According to a mean-field microkinetic model on rev-vdW-DF2 (worse than guessing on published processes), thermal ALD of Mo on Mo(321) using Cp2MoH2 followed by O2 (doses: 10 Pa for 2 s then 100 Pa for 10 s, with 5 s purges) (remark: this model missed its lab check; every site acts as a step edge in the model; the precursor already loosens a ligand as it lands; the model has no sink for the precursor's carbon, so any that stays limits growth; saturation is unsure, as dense layers rebuild the surface; rests on which adsorbates are assumed to crowd each other; the precursor may go on decomposing, so the real window may end far lower; the film may be impure) has a T_low of the atomic layer deposition window, scanned from 50 to 400 °C of 300 °C.
According to a mean-field microkinetic model on optB88-vdW//rev-vdW-DF2 (worse than guessing on published processes), Rh(acac)3/O3 thermal ALD of Rh on the Rh(111) substrate with an extra H2 step ending each cycle (doses: 10 Pa for 2 s then 100 Pa for 10 s then 100 Pa for 10 s, with 5 s purges, acac: acetylacetonate) (remark: this model missed its lab check; the model has no sink for the precursor's carbon, so any that stays limits growth) has a T_low of the atomic layer deposition window, scanned from 50 to 400 °C of 125 °C.
At the a mean-field microkinetic model on optB88-vdW//rev-vdW-DF2 (worse than guessing on published processes) level, thermal ALD of iridium from (1,3-butadiene)(cyclopentadienyl)iridium and O3 on Ir(111) (doses: 10 Pa for 2 s then 100 Pa for 10 s, with 5 s purges) (remark: this model missed its lab check; the model has no sink for the precursor's carbon, so any that stays limits growth; saturation is unsure, as dense layers rebuild the surface) shows a T_low of the atomic layer deposition window, scanned from 50 to 400 °C of 300 °C.
According to a mean-field microkinetic model on rev-vdW-DF2 (worse than guessing on published processes), thermal ALD of Ru on Ru(0001) from Ru(MeCp)2, then O3, then H2 (doses: 10 Pa for 2 s then 100 Pa for 10 s then 100 Pa for 10 s, with 5 s purges) (remark: this model missed its lab check; the model has no sink for the precursor's carbon, so any that stays limits growth; rests on which adsorbates are assumed to crowd each other; the precursor may go on decomposing, so the real window may end far lower; the film may be impure) has a T_low of the atomic layer deposition window, scanned from 50 to 400 °C of 200 °C.